{"formula": "(2×1)-reconstructed Si(100) carrying one Cl on every dimer atom", "case": "etch step (*Si)SiCl3 + HCl(g) → *SiH + SiCl4(g) (HCl breaking the last Si-Si back bond; once the site has reacted with 2 Cl2), 1.18 nm² cell", "xc": "rev-vdW-DF2//r2SCAN+rVV10", "remark": "not checked against measurements; includes the strain of a crowded layer", "E_ads of the reactant prior to reaction (more negative = stronger binding) [eV]": -0.19, "reaction energy from the separated reactants to the separated products [eV]": -2.74}
{"formula": "amorphous SiO2 surface bearing 1.4 free OH groups per square nanometer", "case": "etch step (*O)3SiF + HCl(g) → (*O)2SiClF + *OH (HCl breaking the Si-O back bond), at the Si that starts bonded to F at 1.58, O at 1.62, O at 1.64 and O at 1.66 Å, whose 1.66 Å bond breaks, 1.45 nm² cell", "xc": "RPBE//r2SCAN+rVV10", "remark": "not checked against measurements; one patch of a glass that a learned potential made; one site of one small amorphous model; the surface is metastable, as it has a lower form", "E_ads = E(surface + reactant) − E(surface) − E(reactant) [eV]": 0.01, "ΔE (separated reactants → product) [eV]": -0.38, "ΔE_r for the best of the sites examined (separated reactants to product) [eV]": -0.66}